Simulation summary

At the r2SCAN level, Hg₃Zn₅S₆Se₂ in P3m1, No. 156 (-0.8% biaxial strain in the (0001) plane) shows a theoretical band gap of 0.15 eV.
At the vdW-DF2 level, Ba₂RuCdO₆ in Fm3̄m, No. 225 shows a theoretical band gap of 0.00 eV.
At the HSE06 level, Ru₄PtNi in Pm, No. 6 (Pm order) shows a theoretical band gap of 0.00 eV.
According to HSE06, ordered Ta₀.₅Nb₀.₅S₄ in P422, No. 89 has a theoretical band gap of 0.00 eV.
According to r2SCAN, Hg₅BeS₃Se₃ in P3m1, No. 156 has a theoretical band gap of 0.00 eV.
At the HSE12s+SOC level, C₄H₄GaI₃N₂ in P1̄, No. 2 shows a theoretical band gap of 3.19 eV.
At the PBEsol+DMFT level, Ti4CN in I-4m2 shows a theoretical band gap of 0.00 eV.
At the HSE06 level, Ba₃P₂O₂Se₆ in P3̄m1, No. 164 (on the lattice of Ba3P2O2S6) shows a theoretical band gap of 1.65 eV.
At the LAK level, Li5NI2 in Immm (on the lattice of Li5NBr2) shows a theoretical band gap of 2.86 eV.
According to BEEF-vdW, Zr₃Rh₂PdAlIn₂ in Amm2, No. 38 (-1% biaxial strain in the (001) plane) has a theoretical band gap of 0.00 eV.
At the HSE06 level, Sr₂Mg₂ZnCu₃Si₄ in Cm, No. 8 shows a theoretical band gap of 0.00 eV.
At the HSE12 level, ordered Sr₀.₅Ca₀.₅P₂ in C2, No. 5 (at 1 GPa) shows a theoretical band gap of 0.00 eV.
At the HSEsol+SOC level, Hf₃Ti₂In₃ in Immm, No. 71 shows a theoretical band gap of 0.00 eV.
According to HSE06, Hf2Zr2C2SeS in P3m1 (P3m1 order with 5% unlike pairs) has a theoretical band gap of 0.00 eV.
According to HSE03, Ti₄W₅ in P3̄m1, No. 164 (+2% biaxial strain in the (10-10) plane, other dimensions held) has a theoretical band gap of 0.00 eV.
At the r2SCAN level, tetragonal CaTiO₃ perovskite (+0.75% uniaxial strain along [110]) shows a theoretical band gap of 2.71 eV. In the lab, CaTiO3 (Pnma) shows a band gap of 3.4 eV (n-type).